First-principles data

With r2SCAN+rVV10, we obtain for orthorhombic Ta3V3Se4 [Amm2, #38] a V–neighbour distance averaged over the 10 closest atoms of 2.788 Å.